Computed values

[PBE0-D3(BJ)/SMD//B3LYP-D4] Si–Si bond breaking by H3PO4 attack on SiH(SiH3)(OH)-SiH3 in water (cluster model for Si), with 3 extra water molecules treated explicitly, 1 mol L⁻¹ etchant, direct pathway involving no adduct (remark: this method missed its lab check; the change with temperature is unreliable): log10(k_Eyring/s⁻¹) per bond at 80 °C with 1 mol/L etchant = -4.5, log10(k_Eyring/s⁻¹) per bond at 160 °C with 1 mol/L etchant = -3.3
[B2GP-PLYP-D3(BJ)//ωB97X-D3(BJ)] gaseous GaMe(SMe), name: (methanethiolato)(methyl)gallium (remark: not checked against measurements): vertical ionisation energy (VIE) = 7.32 eV, adiabatic IP = 6.35 eV, VEA = 1.08 eV, EA_ad = 1.57 eV, anion VDE = 1.91 eV
[r²SCAN] low quartz (silica), H(i), charge +1, C1 symmetry, local vibrational mode: the highest of 2, mainly a stretch of O-H (remark: may depend on the cell's size and k-points): mode kinetic energy fraction on the defect H = 0.94, fractional contribution to the kinetic energy of the mode from one oxygen atom located 1.00 Å from the defect hydrogen = 0.06, angle between the c axis and the displacement of the defect H atom = 85 °
[PBEsol] Zr-substituted perovskite SrTiO3 (1 Zr on Ti sites per 4 formula units), P1 phase under (111) epitaxial strain of 0%, referred to pseudocubic axes a ≤ b ≤ c (remark: the same calculation in r2SCAN+rVV10 missed its lab check; for one orientation of the dopants; the cell is polar, so this may be a frozen ferroelectric's response; r2SCAN+rVV10 missed a lab check of how strain shifts anatase's soft mode; omits the quantum motion that keeps real SrTiO3 non-polar): soft-mode frequency (E ∥ a) = 92 cm-1, soft phonon frequency for polarization along b = 94 cm-1, ω_soft (E ∥ c) = 54 cm-1, soft-mode fraction of the ionic dielectric constant along a = 0.12, soft-mode fraction of the ionic dielectric constant along b = 0.17, ratio of the soft-mode dielectric strength to the ionic permittivity along c = 0.12
[r2SCAN on r2SCAN+rVV10 geometries] free-standing (010) slab of monoclinic (P21/c) HfO2 with 6 cation layers, H2O adsorbed on both faces, 2 per 26 Å² on each (remark: not checked against measurements): energy above the monoclinic bulk (space group P21/c), with H2O referenced to the free molecule at 0 K = -60.2 meV per cation
[LAK on r2SCAN geometries] amorphous mixed oxide of indium, gallium and zinc in the atomic proportions 2:2:1, Ga atom (bonded to 6 O; to 5 O without the defect; 2.44 Å from the defect) at interstitial H (charge +1; as a hydroxyl; nearest metals Ga at 2.3 Å, Ga at 2.4 Å, Ga at 2.6 Å, Zn at 2.7 Å and In at 2.7 Å) (remark: such values missed their lab check; a learned potential made the glass): C_Q(⁷¹Ga) = -8.9 MHz
[transition-state theory on rev-vdW-DF2//r2SCAN+rVV10] H-covered 4H-SiC(000-1) with bilayer steps, apart from the reacting sites, reaction SiHCl3(g) → SiHCl2* + Cl* (dissociative adsorption) at two neighbouring atoms of a step's edge (bare Si and bare Si), slab model with a 2.62 nm² lateral cell (remark: r2SCAN+rVV10 missed its lab check on barriers; a lower path may exist; a spin crossing wasn't calculated; a structure isn't fully relaxed; its electronic state is in doubt): log10 r (r in s⁻¹ per free site), from the gas phase at 1 Torr and 1100 °C = 3.0, log10 r (r in s⁻¹ per free site), from the gas phase at 1 Torr and 1350 °C = 3.0, log10 r (r in s⁻¹ per free site), from the gas phase at 1 Torr and 1600 °C = 3.0
[LDA] wurtzite BeO with Mg on 25% of the cation sites, stress-free, one quasi-random Be36Mg12O48 cell (remark: not checked against measurements): unit-cell edge length a = 2.820 Å, c lattice parameter = 4.469 Å